Simulation summary

With rev-vdW-DF2//r²SCAN+rVV10, we obtain for TaCl5 adsorbed on a full inhibitor layer of butanethiol (bound by BuSH → C4H9S* + ½ H2; 5.7 per nm²) on Ru(0001) (clean surface) (1.57 nm² cell) (remark: not checked against measurements) an E$_{ads}$ of the molecule (negative = bound) of -0.59 eV.
Calculations on (ethylcyclopentadienyl)(pyrrolyl)ruthenium adsorbed on bare c-TaN(100) (distorted) (1.54 nm² cell) with RPBE//r²SCAN+rVV10 (remark: not checked against measurements; a structure isn't fully relaxed; its electronic state is in doubt; the adsorbed molecule has a nearly broken bond; the ideal slab's distortion is peculiar to this cell) yield an E$_{ads}$ of the molecule (negative = bound) of -0.64 eV.
Calculations on dicarbonyl(cyclopentadienyl)(ethyl)ruthenium adsorbed on a full inhibitor layer of aniline (bound by aniline → C6H6N* + ½ H2; 4.5 per nm²), less one molecule per cell, on bare TiN(100) (1.78 nm² cell) with r²SCAN+rVV10 (remark: not checked against measurements) yield an E$_{ads}$ of the molecule (negative = bound) of -0.88 eV.
Calculations on H2 adsorbed on Si(100)-(2×1), with one H on each dimer atom, carrying the product of MoOCl4 → MoOCl3* + Cl* (opening one of the surface's Si-Si bonds) (1.18 nm² cell) with r²SCAN+rVV10 (remark: not checked against measurements; the precursor's own reaction is doubtful) yield an E$_{ads}$ of the molecule (negative = bound) of -0.05 eV.
With rev-vdW-DF2//r²SCAN+rVV10, we obtain for HfI4 adsorbed on a full inhibitor layer of aniline (bound by aniline → C6H6N* + ½ H2; 2.7 per nm²), less one molecule per cell, on bare W(110) (1.48 nm² cell) (remark: not checked against measurements) an E$_{ads}$ of the molecule (negative = bound) of -2.34 eV.
With optB88-vdW//r²SCAN+rVV10, we obtain for tetrakis(dimethylamido)hafnium adsorbed on a full inhibitor layer of pyridine (bound by pyridine → pyridine*; 1.9 per nm²) on disordered RuO$_{2}$ on Ru(0001) with an OH density of 3.8 nm⁻² (ruthenium native-oxide model) (1.57 nm² cell) (remark: not checked against measurements; its electronic state is in doubt; one patch of a glass that a learned potential made; the reference layer relaxed to a lower form) an E$_{ads}$ of the molecule (negative = bound) of -1.72 eV.
Calculations on bis(1-dimethylamino-2-propoxo)copper adsorbed on a full inhibitor layer of (dimethylamino)trimethylsilane (bound by SiMe3(NMe2) + H* → SiC3H9* + C2H7N; 0.7 per nm²) on SiOCH model surface of methylated a-SiO$_{2}$ (2.8 Si-CH$_{3}$/nm², 1.4 OH/nm²) (1.45 nm² cell) with HSE06-D3(BJ)//r²SCAN+rVV10 (remark: not checked against measurements; one patch of a glass that a learned potential made; the slab may have a lower form) yield an E$_{ads}$ of the molecule (negative = bound) of -0.98 eV.
With optB88-vdW//r²SCAN+rVV10, we obtain for MoO2Cl2 adsorbed on a full inhibitor layer of benzoic acid (bound by PhCOOH → C7H5O2* + ½ H2; 2.0 per nm²), less one molecule per cell, on Mo(110) (clean surface) (1.54 nm² cell) (remark: not checked against measurements) an E$_{ads}$ of the molecule (negative = bound) of -5.09 eV.
With r²SCAN+rVV10, we obtain for tris(methylcyclopentadienyl)yttrium adsorbed on a full inhibitor layer of aniline (bound by aniline + OH* → C6H6N* + H2O; 4.2 per nm²), less one molecule per cell, on amorphous HfO$_{2}$ with 6.7 OH per 100 Å² of surface (1.19 nm² cell) (remark: not checked against measurements; one patch of a glass that a learned potential made) an E$_{ads}$ of the molecule (negative = bound) of -0.99 eV.
Calculations on MoCl5 adsorbed on a full inhibitor layer of trimethoxy(propyl)silane (bound by Si(nPr)(OMe)3 + H* → SiC5H13O2* + CH4O; 1.6 per nm²), less one molecule per cell, on amorphous Ta2O5 with 4.7 OH per nm² (1.27 nm² cell) with rev-vdW-DF2//r²SCAN+rVV10 (remark: not checked against measurements; one patch of a glass that a learned potential made; the slab has a lower form) yield an E$_{ads}$ of the molecule (negative = bound) of -1.22 eV.
With optB88-vdW//r²SCAN+rVV10, we obtain for (ethylcyclopentadienyl)(pyrrolyl)ruthenium adsorbed on a full inhibitor layer of aniline (bound by aniline → C6H6N* + ½ H2; 5.4 per nm²) on bare Cu(111) (1.48 nm² cell) (remark: not checked against measurements) an E$_{ads}$ of the molecule (negative = bound) of -0.67 eV.
With optB88-vdW//r²SCAN+rVV10, we obtain for MoCl5 adsorbed on a full inhibitor layer of ethanol (bound by EtOH + OH* → C2H5O* + H2O; 3.4 per nm²) on amorphous WO3 with 4.1 OH per nm² (a model of tungsten's native oxide) (1.46 nm² cell) (remark: not checked against measurements; one patch of a glass that a learned potential made) an E$_{ads}$ of the molecule (negative = bound) of -1.14 eV.
With RPBE//r²SCAN+rVV10, we obtain for H2 adsorbed on a full inhibitor layer of trimethoxy(propyl)silane (bound by Si(nPr)(OMe)3 → SiC5H13O2* + CH3O*; 1.3 per nm²) on clean (001) surface of C54-TiSi$_{2}$ (1.57 nm² cell) (remark: r2SCAN+rVV10 missed its lab check on layers' densities and losses; the slab has a lower form) an E$_{ads}$ of the molecule (negative = bound) of -0.35 eV.
With HSE06-D3(BJ)//r²SCAN+rVV10, we obtain for MoO2Cl2 adsorbed on a full inhibitor layer of (dimethylamino)trimethylsilane (bound by SiMe3(NMe2) + H* → SiC3H9* + C2H7N; 3.3 per nm²) on Si$_{0.5}$Ge$_{0.5}$(100):OH,H with OH on Si and H on Ge in each dimer, alternating sides along the row (1.22 nm² cell) (remark: not checked against measurements; one random arrangement of the alloy) an E$_{ads}$ of the molecule (negative = bound) of -0.47 eV.
With RPBE//r²SCAN+rVV10, we obtain for bis(acetylacetonato)dicarbonylruthenium adsorbed on Pt(111) (clean surface) (1.67 nm² cell) (remark: not checked against measurements; its electronic state is in doubt; the adsorbed molecule has a nearly broken bond) an E$_{ads}$ of the molecule (negative = bound) of 0.84 eV.
Calculations on tricarbonyl(trimethylenemethane)ruthenium adsorbed on a full inhibitor layer of pinacolborane (bound by HBpin + H* → BC6H12O2* + H2; 1.7 per nm²) on amorphous Si3N4 with 4.3 NH2 and 4.3 NH per nm² (1.16 nm² cell) with r²SCAN+rVV10 (remark: not checked against measurements; one patch of a glass that a learned potential made; the slab has a lower form) yield an E$_{ads}$ of the molecule (negative = bound) of -0.56 eV.
With HSE06-D3(BJ)//r²SCAN+rVV10, we obtain for MoO2Cl2 adsorbed on a full inhibitor layer of acetic acid (bound by AcOH + OH* → C2H3O2* + H2O; 4.1 per nm²), less one molecule per cell, on amorphous MoO$_{3}$ with an OH density of 4.1 nm⁻², as a model of native Mo oxide (1.46 nm² cell) (remark: not checked against measurements; a structure isn't fully relaxed; one patch of a glass that a learned potential made; the reference layer relaxed to a lower form) an E$_{ads}$ of the molecule (negative = bound) of -0.68 eV.
With r²SCAN+rVV10, we obtain for MoOCl4 adsorbed on 2×1-reconstructed Ge(100) with both atoms of each dimer terminated by one H apiece (1.28 nm² cell) (remark: not checked against measurements; an electron probably moves on adsorption) an E$_{ads}$ of the molecule (negative = bound) of -0.98 eV.
With r²SCAN+rVV10, we obtain for HfCl4 adsorbed on a full inhibitor layer of butylphosphonic acid (bound by BuPO3H2 → PC4H10O3* + ½ H2; 5.4 per nm²) on bare Co(0001) (1.47 nm² cell) (remark: not checked against measurements) an E$_{ads}$ of the molecule (negative = bound) of -0.35 eV.